formula  symmetry  system  theory  result
Ge5Si11  Cm  P substituting for Si (site 11 of 11), 1 in 22  r²SCAN  calculated width of the largest electronic gap close to E$_{F}$ 0.524 eV; calculated E$_{LUMO}$ − E$_{HOMO}$ 0.000 eV
BaPdSi$_{3}$  No. 107  point defect Sn$_{\mathrm{Si}}$ (5-fold site), site fraction 1/15  PBEsol  DOS within ~0.4 eV of E$_{F}$ 0.333 states/eV per atom
Ta$_{4}$Ir (100)  No. 87  thickness t = 10.7 Å  r²SCAN  DOS within ~0.2 eV of E$_{F}$ 0.902 states/eV per atom
Al$_{3}$Ga$_{5}$N$_{4}$P$_{4}$  No. 1  -  HSE06  calculated bandgap energy 1.23 eV
IrCo2NiGa4  R-3m  (11-20) surface, 6.2 Å film  PBEsol+DMFT  largest screened d-shell local moment in the paramagnetic phase 0.503 Bohr magnetons; max. d-shell μ$_{inst}$ 1.481 Bohr magnetons; mass enhancement m*/m 1.620
LaCuO3  R-3c  Na substituting for La, 1 in 8  r²SCAN  length of lattice vector a 5.450 Å; c-axis lattice parameter 13.17 Å; avg. dopant–NN distance (9 neighbors) 2.733 Å; ΔV/V (per-atom volumes) -1.454 %
Na$_{3}$AgAu$_{2}$C$_{6}$  No. 12  -  MS-PBEl  electron effective mass 0.31 m₀
SnCd$_{3}$TeSe$_{3}$  No. 42  -  BEEF-vdW  volume per atom 26.7 A^3/atom
Ir3Co5  I4/mmm  -  PBEsol+DMFT  largest screened d-shell local moment in the paramagnetic phase 0.818 Bohr magnetons; max. d-shell μ$_{inst}$ 1.657 Bohr magnetons
Mn$_{3}$Ir$_{3}$Co$_{3}$Pb$_{2}$Si  No. 44  -  PBEsol  B$_{0}$ 195 GPa
Ni$_{3}$Si  No. 221  point defect Bi$_{\mathrm{Si}}$, site fraction 1/8  MS-B86bl  DOS within ~0.4 eV of E$_{F}$ 0.588 states/eV per atom
In$_{2}$Ga$_{6}$Se$_{7}$S  No. 156  neutral point defect V$_{\mathrm{Se}}$ (site 6 of 7), 48-atom supercell, elemental reference states  rVV10  defect formation energy 2.67 eV